When gaseous Ru(C6H6)2 (name: bis(benzene)ruthenium) is calculated with binary-encounter-Bethe (BEB) theory on G0W0 levels//ωB97X-D3(BJ) (remark: not checked against measurements), the electron-impact TICS at 8 eV is 0.740 Å², the electron-impact TICS at 10 eV is 2.68 Å², the electron-impact TICS at 12 eV is 5.14 Å², the electron-impact TICS at 15 eV is 9.74 Å², the electron-impact TICS at 20 eV is 17.6 Å² and the electron-impact TICS at 30 eV is 28.6 Å².
We ran binary-encounter-Bethe (BEB) theory on G0W0 levels//ωB97X-D3(BJ) on gaseous Mo(CO)2(CNMe) (name: dicarbonyl(methyl isocyanide)molybdenum) (remark: not checked against measurements) and found that its electron-impact TICS at 8 eV is 0.628 Å², its electron-impact TICS at 10 eV is 1.99 Å², its electron-impact TICS at 12 eV is 3.18 Å², its electron-impact TICS at 15 eV is 5.40 Å², its electron-impact TICS at 20 eV is 9.74 Å² and its electron-impact TICS at 30 eV is 15.6 Å².
We ran binary-encounter-Bethe (BEB) theory on Hartree-Fock orbitals with an ωB97M-V threshold on gaseous Ru(NMe2) (name: (dimethylamido)ruthenium) (remark: not checked against measurements; its ionization threshold is unsure) and found that its electron-impact TICS at 8 eV is 0.316 Å², its electron-impact TICS at 10 eV is 1.30 Å², its electron-impact TICS at 12 eV is 2.32 Å² and its electron-impact TICS at 15 eV is 4.15 Å².
When gaseous SbH(NEtMe)2 (name: bis(ethylmethylamido)hydridoantimony) is calculated with binary-encounter-Bethe (BEB) theory on Hartree-Fock orbitals with an ωB97M-V threshold (remark: not checked against measurements), the electron-impact TICS at 8 eV is 0.0712 Å², the electron-impact TICS at 10 eV is 0.596 Å², the electron-impact TICS at 12 eV is 1.62 Å², the electron-impact TICS at 15 eV is 3.85 Å², the electron-impact TICS at 20 eV is 9.27 Å² and the electron-impact TICS at 30 eV is 17.4 Å².
We ran binary-encounter-Bethe (BEB) theory on G0W0 levels//ωB97X-D3(BJ) on gaseous OsH (name: osmium monohydride) (remark: not checked against measurements) and found that its electron-impact TICS at 8 eV is 0.0798 Å², its electron-impact TICS at 10 eV is 0.632 Å², its electron-impact TICS at 12 eV is 1.57 Å², its electron-impact TICS at 15 eV is 3.05 Å², its electron-impact TICS at 20 eV is 4.92 Å² and its electron-impact TICS at 30 eV is 6.92 Å².
When gaseous ScH(iPr)2 (name: hydridodiisopropylscandium) is calculated with binary-encounter-Bethe (BEB) theory on G0W0 levels//ωB97X-D3(BJ) (remark: not checked against measurements), the electron-impact TICS at 8 eV is 0.0728 Å², the electron-impact TICS at 10 eV is 1.23 Å², the electron-impact TICS at 12 eV is 2.49 Å², the electron-impact TICS at 15 eV is 5.02 Å², the electron-impact TICS at 20 eV is 10.3 Å² and the electron-impact TICS at 30 eV is 17.5 Å².
When gaseous Zr(NH2) (name: amidozirconium) is calculated with binary-encounter-Bethe (BEB) theory on G0W0 levels//ωB97X-D3(BJ) (remark: not checked against measurements; a ground state's spin is unsure), the electron-impact TICS at 8 eV is 1.55 Å², the electron-impact TICS at 10 eV is 3.07 Å², the electron-impact TICS at 12 eV is 4.41 Å², the electron-impact TICS at 15 eV is 6.00 Å², the electron-impact TICS at 20 eV is 7.87 Å² and the electron-impact TICS at 30 eV is 9.64 Å².
We ran binary-encounter-Bethe (BEB) theory on G0W0 levels//ωB97X-D3(BJ) on gaseous LuF (name: lutetium monofluoride) (remark: not checked against measurements) and found that its electron-impact TICS at 8 eV is 0.382 Å², its electron-impact TICS at 10 eV is 1.18 Å², its electron-impact TICS at 12 eV is 1.83 Å², its electron-impact TICS at 15 eV is 2.61 Å², its electron-impact TICS at 20 eV is 3.77 Å² and its electron-impact TICS at 30 eV is 5.11 Å².
We ran binary-encounter-Bethe (BEB) theory on Hartree-Fock orbitals with an ωB97M-V threshold on gaseous Mo(C6H6) (name: (benzene)molybdenum) (remark: not checked against measurements) and found that its electron-impact TICS at 8 eV is 1.53 Å².
We ran binary-encounter-Bethe (BEB) theory on G0W0 levels//ωB97X-D3(BJ) on gaseous Co(vtms)(CO)(NO) (name: carbonyl(nitrosyl)(vinyltrimethylsilane)cobalt) (remark: not checked against measurements; spin-contaminated) and found that its electron-impact TICS at 8 eV is 0.00151 Å², its electron-impact TICS at 10 eV is 0.482 Å², its electron-impact TICS at 12 eV is 1.46 Å², its electron-impact TICS at 15 eV is 3.73 Å², its electron-impact TICS at 20 eV is 9.48 Å² and its electron-impact TICS at 30 eV is 18.3 Å².
We ran binary-encounter-Bethe (BEB) theory on G0W0 levels//ωB97X-D3(BJ) on gaseous InMe(dmae) (name: (2-dimethylaminoethoxo)(methyl)indium) (remark: not checked against measurements) and found that its electron-impact TICS at 8 eV is 0.244 Å², its electron-impact TICS at 10 eV is 0.849 Å², its electron-impact TICS at 12 eV is 1.92 Å², its electron-impact TICS at 15 eV is 4.09 Å², its electron-impact TICS at 20 eV is 8.91 Å² and its electron-impact TICS at 30 eV is 16.1 Å².
We ran binary-encounter-Bethe (BEB) theory on G0W0 levels//ωB97X-D3(BJ) on gaseous Ir(acac) (name: (acetylacetonato)iridium) (remark: not checked against measurements) and found that its electron-impact TICS at 8 eV is 0.715 Å², its electron-impact TICS at 10 eV is 2.43 Å², its electron-impact TICS at 12 eV is 4.17 Å², its electron-impact TICS at 15 eV is 6.90 Å², its electron-impact TICS at 20 eV is 12.0 Å² and its electron-impact TICS at 30 eV is 19.0 Å².
We ran binary-encounter-Bethe (BEB) theory on G0W0 levels//ωB97X-D3(BJ) on gaseous MoCpH(CO) (name: carbonyl(cyclopentadienyl)hydridomolybdenum) (remark: not checked against measurements) and found that its electron-impact TICS at 8 eV is 0.479 Å², its electron-impact TICS at 10 eV is 1.49 Å², its electron-impact TICS at 12 eV is 3.11 Å², its electron-impact TICS at 15 eV is 5.73 Å², its electron-impact TICS at 20 eV is 10.5 Å² and its electron-impact TICS at 30 eV is 17.0 Å².
When gaseous AlMe(NMe3) (name: methyl(trimethylamine)aluminium) is calculated with binary-encounter-Bethe (BEB) theory on G0W0 levels//ωB97X-D3(BJ) (remark: not checked against measurements), the electron-impact TICS at 8 eV is 0.967 Å², the electron-impact TICS at 10 eV is 2.07 Å², the electron-impact TICS at 12 eV is 3.17 Å², the electron-impact TICS at 15 eV is 5.21 Å², the electron-impact TICS at 20 eV is 9.29 Å² and the electron-impact TICS at 30 eV is 14.9 Å².
When gaseous Ru(CO)4(SMe2) (name: tetracarbonyl(dimethyl sulfide)ruthenium) is calculated with binary-encounter-Bethe (BEB) theory on G0W0 levels//ωB97X-D3(BJ) (remark: not checked against measurements), the electron-impact TICS at 8 eV is 0.0926 Å², the electron-impact TICS at 10 eV is 0.913 Å², the electron-impact TICS at 12 eV is 2.15 Å², the electron-impact TICS at 15 eV is 4.12 Å², the electron-impact TICS at 20 eV is 9.73 Å² and the electron-impact TICS at 30 eV is 18.5 Å².
When gaseous In(Me-amd) (name: (N,N'-dimethylacetamidinato)indium) is calculated with binary-encounter-Bethe (BEB) theory on Hartree-Fock orbitals with an ωB97M-V threshold (remark: not checked against measurements), the electron-impact TICS at 8 eV is 0.293 Å², the electron-impact TICS at 10 eV is 1.38 Å² and the electron-impact TICS at 12 eV is 2.35 Å².
We ran binary-encounter-Bethe (BEB) theory on G0W0 levels//ωB97X-D3(BJ) on gaseous W(CO)2(NH3) (name: amminedicarbonyltungsten) (remark: not checked against measurements) and found that its electron-impact TICS at 8 eV is 0.898 Å², its electron-impact TICS at 10 eV is 2.50 Å², its electron-impact TICS at 12 eV is 3.86 Å², its electron-impact TICS at 15 eV is 5.87 Å², its electron-impact TICS at 20 eV is 9.34 Å² and its electron-impact TICS at 30 eV is 14.0 Å².
When gaseous WCp(CO)2(NO) (name: dicarbonyl(cyclopentadienyl)(nitrosyl)tungsten) is calculated with binary-encounter-Bethe (BEB) theory on G0W0 levels//ωB97X-D3(BJ) (remark: not checked against measurements), the electron-impact TICS at 8 eV is 0.0697 Å², the electron-impact TICS at 10 eV is 1.08 Å², the electron-impact TICS at 12 eV is 2.54 Å², the electron-impact TICS at 15 eV is 4.73 Å², the electron-impact TICS at 20 eV is 10.0 Å² and the electron-impact TICS at 30 eV is 18.1 Å².
When gaseous Ti(NH2)(NMe2)2 (name: amidobis(dimethylamido)titanium) is calculated with binary-encounter-Bethe (BEB) theory on Hartree-Fock orbitals with an ωB97M-V threshold (remark: not checked against measurements), the electron-impact TICS at 8 eV is 0.197 Å², the electron-impact TICS at 10 eV is 0.628 Å² and the electron-impact TICS at 12 eV is 1.56 Å².
We ran binary-encounter-Bethe (BEB) theory on G0W0 levels//ωB97X-D3(BJ) on gaseous Al(nPr)Cl (name: chloro(propyl)aluminium) (remark: not checked against measurements) and found that its electron-impact TICS at 8 eV is 0.0162 Å², its electron-impact TICS at 10 eV is 0.354 Å², its electron-impact TICS at 12 eV is 0.867 Å², its electron-impact TICS at 15 eV is 2.90 Å², its electron-impact TICS at 20 eV is 6.73 Å² and its electron-impact TICS at 30 eV is 11.8 Å².
When gaseous Ga(AsH3) (name: (arsine)gallium) is calculated with binary-encounter-Bethe (BEB) theory on G0W0 levels//ωB97X-D3(BJ) (remark: not checked against measurements), the electron-impact TICS at 8 eV is 1.14 Å², the electron-impact TICS at 10 eV is 1.95 Å², the electron-impact TICS at 12 eV is 2.86 Å², the electron-impact TICS at 15 eV is 4.38 Å², the electron-impact TICS at 20 eV is 6.65 Å² and the electron-impact TICS at 30 eV is 9.10 Å².
We ran binary-encounter-Bethe (BEB) theory on G0W0 levels//ωB97X-D3(BJ) on gaseous Hf(NMe2)(OH) (name: (dimethylamido)(hydroxo)hafnium) (remark: not checked against measurements) and found that its electron-impact TICS at 8 eV is 1.02 Å², its electron-impact TICS at 10 eV is 2.25 Å², its electron-impact TICS at 12 eV is 3.40 Å², its electron-impact TICS at 15 eV is 5.35 Å², its electron-impact TICS at 20 eV is 8.72 Å² and its electron-impact TICS at 30 eV is 13.1 Å².
We ran binary-encounter-Bethe (BEB) theory on G0W0 levels//ωB97X-D3(BJ) on gaseous Mg(SH) (name: (sulfanyl)magnesium) (remark: not checked against measurements) and found that its electron-impact TICS at 8 eV is 0.127 Å², its electron-impact TICS at 10 eV is 0.833 Å², its electron-impact TICS at 12 eV is 2.00 Å², its electron-impact TICS at 15 eV is 3.67 Å², its electron-impact TICS at 20 eV is 5.69 Å² and its electron-impact TICS at 30 eV is 7.72 Å².
We ran binary-encounter-Bethe (BEB) theory on G0W0 levels//ωB97X-D3(BJ) on gaseous Ru(CO)3(py) (name: tricarbonyl(pyridine)ruthenium) (remark: not checked against measurements) and found that its electron-impact TICS at 8 eV is 0.281 Å², its electron-impact TICS at 10 eV is 1.47 Å², its electron-impact TICS at 12 eV is 2.87 Å², its electron-impact TICS at 15 eV is 5.34 Å², its electron-impact TICS at 20 eV is 11.1 Å² and its electron-impact TICS at 30 eV is 19.9 Å².